{"formula": "IGZO", "sg": "P2/m, monoclinic", "case": "Tc dopant on a Ga site, with its cations ordered, net spin 2 μB at charge +2 and 3 μB at charge +1", "xc": "DD-r²SCAN", "remark": "from an extrapolated curve; such barriers missed their lab check, and real ones can be far lower", "classical electron capture barrier at charge +2 from the configuration coordinate diagram [eV]": 0.01}
{"formula": "monoclinic HfO₂", "case": "point defect P(O), on the O site with 3 Hf neighbours at a mean 2.08 Å, net spin 0 μB at charge +7 and 1 μB at charge +6", "xc": "DD-r²SCAN", "remark": "it has rearranged away from the named sites; one charge is never the lowest (negative U); an unsure charge correction; the host also self-traps holes; such barriers missed their lab check, and real ones can be far lower", "classical thermal barrier for hole capture from the 1D configuration-coordinate model, starting charge state +6 [eV]": 0.10, "ΔEb for h⁺ capture (Marcus), initial charge state +6 [eV]": 0.20}
{"formula": "c-In₂O₃", "case": "(V(O)–Hᵢ) defect complex, net spin 1 μB at charge +2 and 0 μB at charge +1, in a metastable form at charge +1", "xc": "HISS", "remark": "one charge is never the lowest (negative U); the pair isn't bound at some charges; from an extrapolated curve; such barriers missed their lab check, and real ones can be far lower", "classical electron capture barrier at charge +2 from the configuration coordinate diagram [eV]": 0.00, "Marcus barrier height for electron trapping at the defect with charge +2 [eV]": 0.01}
{"formula": "beta-Si₃N₄", "case": "(Ge(Si)–V(N)) defect complex, on the N site with 3 Si neighbours at a mean 1.73 Å, net spin 1 μB at charge 0 and 0 μB at charge -1, in a metastable form at charge -1", "xc": "HSE06", "remark": "from an extrapolated curve; such barriers missed their lab check, and real ones can be far lower", "classical thermal barrier for hole capture from the 1D configuration-coordinate model, starting charge state -1 [eV]": 1.16}
{"formula": "low quartz (SiO₂)", "case": "point defect Liᵢ, net spin 0 μB at charge +1 and 1 μB at charge 0", "xc": "DD-r²SCAN", "remark": "one charge is never the lowest (negative U); from an extrapolated curve; such barriers missed their lab check, and real ones can be far lower", "classical electron capture barrier at charge +1 from the configuration coordinate diagram [eV]": 0.29, "Marcus barrier height for electron trapping at the defect with charge +1 [eV]": 0.28}
{"formula": "AlN", "case": "point defect Ni(Al), net spin 2 μB at charge +1 and 3 μB at charge 0", "xc": "DD-r²SCAN", "remark": "such barriers missed their lab check, and real ones can be far lower", "classical thermal barrier for hole capture from the 1D configuration-coordinate model, starting charge state 0 [eV]": 0.00, "ΔEb for h⁺ capture (Marcus), initial charge state 0 [eV]": 0.00}
{"formula": "Si", "case": "(Sb(Si)–V(Si)) defect complex, net spin 1 μB at charge 0 and 0 μB at charge -1, in a metastable form at charge 0", "xc": "r2SCAN", "remark": "the spin is unsure; may be a broken-symmetry spin state; it has rearranged away from the named sites; a lower electronic state was found; a real capture probably passes through an excited state; one vibration describes it poorly; such barriers missed their lab check, and real ones can be far lower", "classical electron capture barrier at charge 0 from the configuration coordinate diagram [eV]": 0.08}
{"formula": "zinc-blende GaP", "case": "technetium substitutional on gallium, net spin 1 μB at charge +1 and 0 μB at charge 0", "xc": "DD-r²SCAN", "remark": "such barriers missed their lab check, and real ones can be far lower", "classical thermal barrier for hole capture from the 1D configuration-coordinate model, starting charge state 0 [eV]": 0.13, "ΔEb for h⁺ capture (Marcus), initial charge state 0 [eV]": 0.12}
{"formula": "GaN", "case": "point defect Pt(Ga), net spin 3 μB at charge 0 and 2 μB at charge -1", "xc": "HISS", "remark": "the carrier changes its orbital on the way; from an extrapolated curve; such barriers missed their lab check, and real ones can be far lower", "classical electron capture barrier at charge 0 from the configuration coordinate diagram [eV]": 0.18}
{"formula": "β-Ga₂O₃", "case": "point defect As(O), on the O site with 3 Ga neighbours at a mean 1.91 Å, net spin 1 μB at charge 0 and 0 μB at charge -1", "xc": "HSE06", "remark": "one charge is never the lowest (negative U); the host also self-traps holes; from an extrapolated curve; such barriers missed their lab check, and real ones can be far lower", "classical thermal barrier for hole capture from the 1D configuration-coordinate model, starting charge state -1 [eV]": 1.04}
{"formula": "GaAs", "case": "(Si(Ga)–V(As)) defect complex, net spin 0 μB at charge 0 and 1 μB at charge -1", "xc": "DD-r²SCAN", "remark": "the same atoms are lower as another defect; such barriers missed their lab check, and real ones can be far lower", "classical electron capture barrier at charge 0 from the configuration coordinate diagram [eV]": 0.03, "Marcus barrier height for electron trapping at the defect with charge 0 [eV]": 0.02}
{"formula": "4H-SiC", "case": "(V(C)–V(C)) defect complex, on the hexagonal site of C and the quasi-cubic site of C, net spin 0 μB at charge +2 and 1 μB at charge +1", "xc": "r2SCAN", "remark": "from an extrapolated curve; such barriers missed their lab check, and real ones can be far lower", "classical electron capture barrier at charge +2 from the configuration coordinate diagram [eV]": 0.76}